{"compound": "Mo", "space_group": "Im-3m", "system": "step along [-111] on the (211) surface, unreconstructed, one layer high, from the vicinal (734) surface with terraces 15.5 Å wide", "method": "GGA-PBEsol", "remark": "such dipoles came out smaller than the few measured ones", "step dipole per period along the edge (positive values lower the work function) [D]": -0.044}
{"compound": "amorphous oxide with a metal composition of In:Ga:Zn = 5:1:6", "system": "O atom (of a hydroxyl; neighbours Zn at 2.01 Å (which has 4 O), In at 2.17 Å (5 O), Zn at 2.32 Å (5 O); H at 0.990 Å; 0.99 Å from the defect) at interstitial H (charge +1; as a hydroxyl; nearest metals Zn at 2.4 Å, Zn at 2.4 Å, In at 2.5 Å, Zn at 2.8 Å and In at 2.9 Å), 1 eV broadening, energy scale calibrated to ZnO's measured peak", "method": "r2SCAN with a full core hole", "remark": "such values missed their lab check; a learned potential made the glass", "O K-edge absorption onset at a cross section of 0.25 Mb [eV]": 533.19, "spectral centroid E_c of the oxygen K-edge absorption in the range 528 to 548 eV [eV]": 539.40, "X-ray absorption peak energy E_p (O K edge, 1st of 3 peaks) [eV]": 537.3, "energy of the 2nd of 3 peaks in the O K-edge XANES [eV]": 539.6, "O K-edge absorption peak energy (3rd of 3 peaks) [eV]": 544.9}
{"compound": "RuAl", "space_group": "Pm-3m, No. 221", "system": "free-standing (100) slab, 1.94 nm thick,, 13 atomic layers, both faces Al-terminated, 300 K, current along [011]", "method": "PBEsol on rescaled r2SCAN geometries", "remark": "not checked against measurements", "G_ball/W (ΔE_F = -0.2 eV) [G₀/nm]": 31.3, "G_ball/W (ΔE_F = -0.1 eV) [G₀/nm]": 28.9, "G_ball/W (ΔE_F = +0.1 eV) [G₀/nm]": 22.8, "G_ball/W (ΔE_F = +0.2 eV) [G₀/nm]": 19.4}
{"compound": "elementary step *Hf(NH3)I3 → *Hf(NH2)(HI)I2 on the Hf/N-terminated (100) surface of HfN", "method": "harmonic transition-state theory on r2SCAN+rVV10//rev-vdW-DF2", "remark": "the same calculation in rev-vdW-DF2 missed its lab check on barriers; the program warned about an electronic state", "log10 k_fwd (s⁻¹) at 200 °C": -2.8, "log10 k_fwd (s⁻¹) at 300 °C": 0.0, "log10 k_fwd (s⁻¹) at 400 °C": 1.9, "log₁₀ of the backward rate constant k_b (s⁻¹) at 300 °C": 6.7}
{"compound": "beta-Si3N4", "system": "missing Si atom, charge -3, spin 1/2, about Cs symmetry, nucleus: Si with 4 N at 1.65 to 1.78 Å, part of the defect, 1.65 Å from the atom with the most spin", "method": "DD-PBE0 on HSE06 geometries", "remark": "the isotropic part lacks core polarization", "²⁹Si isotropic hyperfine coupling constant [MHz]": 30.1, "anisotropic part b of the silicon-29 hyperfine interaction (where A∥ = a + 2b) [MHz]": -2.02}
{"compound": "the gas-phase reaction MoF4 + SiH4 → MoHF3 + SiH3F", "method": "ωB97M-V//PBE0-D3(BJ)", "remark": "not checked against measurements", "enthalpy of reaction at 298 K [kJ/mol]": -47.6, "ΔG_r at 298 K and 1 bar [kJ/mol]": -51, "ΔG_r at 500 K and 1 bar [kJ/mol]": -55, "ΔG_r at 700 K and 1 bar [kJ/mol]": -60}
{"compound": "bare Cu(111)", "system": "reaction [C5H9O2]* + Ru(tmm)(CO)3 → [C5H9O2]Ru(tmm)(CO)2* + CO (Ru(tmm)(CO)3 = tricarbonyl(trimethylenemethane)ruthenium) at a full inhibitor layer of pivalic acid (bound by tBuCOOH → C5H9O2* + ½ H2; 3.4 per nm²), 1.48 nm² cell, gas at 10 Pa", "method": "transition-state theory on r2SCAN+rVV10", "remark": "not checked against measurements; a higher saddle may lie on the way; an unconfirmed saddle; with estimated vibrations", "log10 of net reaction events per site per second at 150 °C, disregarding competing reactions": -28.0, "log10 of net reaction events per site per second at 250 °C, disregarding competing reactions": -22.8, "log10 of net reaction events per site per second at 350 °C, disregarding competing reactions": -19.2}
{"compound": "HCN(ads) on Al3Sc(111) with Al/Sc termination", "method": "detailed balance with unit sticking on rev-vdW-DF2", "remark": "this method missed its lab check on binding energies", "common logarithm of the desorption rate coefficient k_des in s⁻¹ at 200 °C": -1.3, "common logarithm of the desorption rate coefficient k_des in s⁻¹ at 300 °C": 1.8, "common logarithm of the desorption rate coefficient k_des in s⁻¹ at 400 °C": 4.1}
{"compound": "bare m-HfO2(-111) surface", "system": "ligand transfer O* + CCl4 → O-CCl3* + Cl*, which hands Cl to a top Hf atom (originally bonded to 6 O), 1.31 nm² cell", "method": "rev-vdW-DF2//r2SCAN+rVV10", "remark": "not checked against measurements", "adsorption energy E_ads prior to reaction, with negative values for exothermic adsorption [eV]": -0.66}
{"compound": "a-WO3 surface (4.1 OH nm⁻²) representing the native oxide of tungsten", "system": "reaction HfCpCl3 → Hf(C5H5)Cl2* + Cl* (HfCpCl3 = trichloro(cyclopentadienyl)hafnium), 1.46 nm² cell, gas at 10 Pa", "method": "transition-state theory on optB88-vdW//r2SCAN+rVV10", "remark": "r2SCAN+rVV10 missed its lab check on sticking probabilities; one patch of a glass that a learned potential made; the product can fall back, so it assumes a further step that takes 1 s; with estimated vibrations", "log10 of net reaction events per site per second at 150 °C, disregarding competing reactions": -13.7, "log10 of net reaction events per site per second at 250 °C, disregarding competing reactions": -13.9, "log10 of net reaction events per site per second at 350 °C, disregarding competing reactions": -14.2, "log10 of net reaction events per site per second at 450 °C, disregarding competing reactions": -14.4}
{"compound": "reaction SiH* → H* + Si* on Si-terminated NiSi2(111)", "method": "optB88-vdW//rev-vdW-DF2", "remark": "the same calculation in rev-vdW-DF2 missed its lab check; no saddle, and the path may rise further", "energy of the highest point on the proposed path relative to the adsorbed reactant [eV]": 0.14}
{"compound": "isolated neutral Kr–Rh atom pair", "system": "lowest electronic state found, spin-unrestricted", "method": "scalar-relativistic r2SCAN", "twice the total spin projection (2S_z) at 0.8 Å": 1, "twice the total spin projection (2S_z) at 0.9 Å": 1, "twice the total spin projection (2S_z) at 1 Å": 1, "twice the total spin projection (2S_z) at 1.1 Å": 1, "twice the total spin projection (2S_z) at 1.2 Å": 1, "twice the total spin projection (2S_z) at 1.3 Å": 1}
{"compound": "δ-Ni2Al3", "space_group": "P-3m1", "system": "(10-11) top surface, current along [-12-10], single crystal with fully diffuse surfaces", "method": "r2SCAN + a Boltzmann size-effect model", "remark": "not checked against measurements; its bulk resistivity comes from a calculation that missed its lab check", "ρ_film (5 nm, 295 K) [μΩ cm]": 14.9, "ρ_film (10 nm, 295 K) [μΩ cm]": 10.1, "ρ_film (20 nm, 295 K) [μΩ cm]": 7.40}
{"compound": "gaseous HfF2(NMe2)2", "system": "name: bis(dimethylamido)difluorohafnium", "method": "ωB97M-V//ωB97X-D3(BJ)", "remark": "not checked against measurements", "IE_v [eV]": 8.40, "first adiabatic ionization energy [eV]": 7.76}
{"compound": "amorphous oxide with a metal composition of In:Ga:Zn = 1:1:2", "system": "Zn atom (bonded to 3 O; to 4 O without the defect; 2.53 Å from the defect) at an O vacancy (charge +2; the missing O was bonded to 1 In and 3 Zn; nearest metals In at 2.1 Å, Zn at 2.3 Å, Zn at 2.5 Å, Zn at 2.8 Å and Ga at 3.4 Å)", "method": "r²SCAN", "remark": "such values missed their lab check; a learned potential made the glass", "C_Q (e²qQ/h) of ⁶⁷Zn [MHz]": 49.9, "electric field gradient asymmetry parameter": 0.37}
{"compound": "[AsO2(HO2)2]⁻ dissolved in water", "system": "distorted tetrahedral, singlet, ligand bound by 2 O, protonated at O ×2; ligand, in any protonation state: peroxide", "method": "ωB97M-V/SMD//B3LYP-D4 with no outer waters", "HOMO eigenvalue [eV]": -10.411, "LUMO energy level (E_LUMO, potentially a diffuse state) [eV]": 0.789, "implicit solvation energy [kJ/mol]": -323.5, "dipole moment relative to the centre of mass [D]": 8.22}
{"compound": "clean (001) surface of silicon with 2×1 periodicity", "system": "reaction SiCl4(g) → SiCl3* + Cl* (dissociative adsorption; the two halves go to the two atoms of one dimer) at whichever two nearby dimer atoms give the lowest path (bare Si and bare Si), 2.36 nm² cell", "method": "transition-state theory on r2SCAN+rVV10", "remark": "this method missed its lab check on barriers", "log10 of the reaction rate per free site in s⁻¹ from the gas at 1 Torr and 400 °C": 1.8, "log10 of the reaction rate per free site in s⁻¹ from the gas at 1 Torr and 600 °C": 1.8, "log10 of the reaction rate per free site in s⁻¹ from the gas at 1 Torr and 800 °C": 1.8, "log10 of the reaction rate per free site in s⁻¹ from the gas at 1 Torr and 1000 °C": 1.9, "log10 k (s⁻¹) for barrier crossing from the adsorbed state, 400 °C": 9.8, "log10 k (s⁻¹) for barrier crossing from the adsorbed state, 600 °C": 10.3}
{"compound": "initially bare diamond(100), with symmetric dimers (2×1), after adsorbing 19.8 H per nm²", "system": "1.01 nm² cell", "method": "r2SCAN+rVV10", "remark": "a rebuilt layer, which a real surface needn't reach; from a provisional projection; r2SCAN+rVV10's magnetism here may be an artefact", "mean ICOHP per H–C bond, added H with 1 C neighbours [eV]": -8.74, "average covalent bond order ICOBI between H and C for newly added H bonded to 1 C": 0.92}
{"compound": "Heusler Ni2NbAl", "system": "r2SCAN structure", "method": "r²SCAN", "remark": "the lattice has imaginary phonons at 295 K in one or more functionals", "ρ₀λ product (constant mean free path approximation) [×10⁻¹⁶ Ω m²]": 12.6}
{"compound": "bare TiN(100)", "system": "bis(cyclopentadienyl)ruthenium adsorbed on a full inhibitor layer of bis(dimethylamino)dimethylsilane (bound by SiMe2(NMe2)2 → SiC4H12N* + C2H6N*; 1.1 per nm²), less one molecule per cell,, 1.78 nm² cell", "method": "r2SCAN+rVV10", "closest C···Ti contact, C of the molecule to Ti of the surface [angstrom]": 2.91, "vertical distance of the precursor's Ru above the undisturbed layer's highest heavy atom [angstrom]": 1.8, "Bader net charge of the adsorbate [e]": -0.04}
{"compound": "gas-phase DEA reaction AsHF + e⁻ → AsF⁻ + H", "method": "r2SCAN-D4//ωB97X-D3(BJ)", "remark": "not checked against measurements", "0 K thermochemical limit for the reaction [eV]": 1.80}
{"compound": "amorphous InGaZnO4 quenched at 270 K/ps", "system": "O atom (bonded to 4 In; to 3 In without the defect; 3.35 Å from the defect) at an O vacancy (charge 0; the missing O was bonded to 1 In, 1 Ga and 2 Zn; nearest metals Ga at 1.5 Å, In at 1.9 Å, Zn at 2.2 Å, Zn at 2.5 Å and In at 3.5 Å)", "method": "HSE06 on r2SCAN geometries", "remark": "such values missed their lab check; a learned potential made the glass", "electric quadrupole coupling constant C_Q of the O-17 nucleus [MHz]": 3.24}
{"compound": "coherent, periodic (111) multilayer of perovskite-phase SrTiO3 and BaTiO3", "system": "3 and 1 cation planes in turn, stress-free, space group P1, pseudocubic axes a ≤ b ≤ c", "method": "LDA", "remark": "not checked against measurements", "lattice parameter a [angstrom]": 3.877, "unit-cell dimension b [angstrom]": 3.879, "lattice parameter c [angstrom]": 3.880, "V/Z [Å³]": 58.35, "average bond angle at anions shared by neighboring octahedra [deg]": 175.1, "maximum deviation of the cell angles from 90° [deg]": 0.1}
{"compound": "Ba7Al13", "space_group": "P-3m1, No. 164", "system": "r2SCAN structure", "method": "r2SCAN + SOC", "(ρ₀λ)_a, constant mean free path [×10⁻¹⁶ Ω m²]": 25.1, "ρ₀λ product along c (constant mean free path approximation) [×10⁻¹⁶ Ω m²]": 81.5, "ρλ product (constant mean free path, from the direction-averaged conductivity) [×10⁻¹⁶ Ω m²]": 32.6}
{"compound": "clean Ru(0001) surface", "system": "surface Ru atom (bonded to H and 9 Ru, and to C of the adsorbate; level with the adsorbate-free surface's top heavy atom; one of 2 alike) beside intact adsorbed MgCp2, coverage 0.99 per nm²", "method": "r2SCAN+rVV10", "remark": "partly dissociated, with a bond stretched by over 18%", "bond distance R(Ru–H) [angstrom]": 1.87, "shortest Ru-Ru bond distance [angstrom]": 2.58, "maximum bond distance r_max(Ru–Ru) [angstrom]": 2.76, "distance from surface Ru to the bonded C atom of the adsorbate [angstrom]": 2.29}
{"compound": "Si-terminated TaSi2(10-12) surface with one Si atom at 0.4 Å depth replaced by Ni", "method": "BEEF-vdW on rescaled rev-vdW-DF2 geometries", "remark": "the same calculation in rev-vdW-DF2 missed its lab check on pure metals", "substitutional formation energy referenced to ferromagnetic solid Ni and to solid Si [eV]": 1.04, "E_seg (vs. equivalent site 4.2 Å deep, negative when this site is preferred) [eV]": 0.02}
{"compound": "Ruddlesden-Popper-type Sr2TiO4", "system": "(001) film at +2% biaxial strain, space group I4/mmm, the ideal Ruddlesden-Popper cell's axes a ≤ b, single domain at 0 K and fixed strain", "method": "r2SCAN+rVV10 with PBEsol's Born charges and ε∞", "remark": "this method missed its lab check; functionals disagree on whether it's polar", "mean static dielectric constant ε_0": 1370, "total (electronic + ionic) out-of-plane dielectric constant": 17.2, "static relative permittivity along the a axis": 2040, "static permittivity ε_b": 2040, "static dielectric tensor component ε_cc": 17.2}
{"compound": "gas-phase dissociative electron attachment e⁻ + PhNMe2 → Ph⁻ + NMe2", "system": "parent molecule: N,N-dimethylaniline", "method": "r2SCAN-D4//ωB97X-D3(BJ)", "remark": "not checked against measurements", "0 K thermochemical limit for the reaction [eV]": 2.80}
{"compound": "ZrP2", "space_group": "Pnma, No. 62", "method": "r2SCAN+rVV10//rev-vdW-DF2", "remark": "not checked against measurements", "formation enthalpy at 298 K including harmonic vibrational contributions, with solid Zr and black phosphorus as reference states [eV atom⁻¹]": -1.122}
{"compound": "NbN", "space_group": "P-6m2, No. 187", "system": "Nb-site Cu", "method": "r²SCAN", "QTAIM atomic charge q(Cu) [e]": 0.49, "magnetic moment on the Cu atom [Bohr magnetons]": 0.0, "defect relaxation volume [Å³]": -2.2, "nearest Cu–N separation [angstrom]": 2.33, "nearest Cu–Nb separation [angstrom]": 2.79}
{"compound": "adsorbed Ni(CH3NC(CH3)NCH2) on NiAl(110) with mixed Al/Ni termination", "method": "rev-vdW-DF2", "q_Bader(ads) [e]": -1.18, "ΔWF on adsorption, 0.94 nm² per adsorbate [eV]": -1.24, "maximum harmonic vibrational wavenumber of the adsorbate [cm-1]": 3058}
{"compound": "elementary step CH2CHC* → CHCHC* + H* on β-Mo2N(001) (Mo/N termination)", "method": "optB88-vdW//rev-vdW-DF2", "remark": "the same calculation in rev-vdW-DF2 missed its lab check; the program warned about an electronic state", "forward activation barrier from the adsorbed reactant [eV]": 1.58}